Mo(CO)6 adsorbed on α-cristobalite SiO2(101) with 4.9 Cl per nm² (1.63 nm² cell, gas at 10 Pa) was studied in transition-state theory on rev-vdW-DF2//r2SCAN+rVV10 (remark: not checked against measurements), where its log10 of the equilibrium fractional coverage by the intact molecule, ignoring reactions (250 °C) equals -10.2.